| formula | case | functional | Ga–Ge distance for the bond formed in the reaction, in the product [Å] | Ga–H distance for the bond formed in the reaction, in the product [Å] |
|---|---|---|---|---|
| Ge(001) surface with a 2×1 surface unit cell and H termination | reaction GaCH3(g) + H* → GaH(CH3)* (insertion in a surface bond) at a surface Ge atom, cell cross-section 2.56 nm² parallel to the surface | r2SCAN+rVV10 | 2.40 | 1.55 |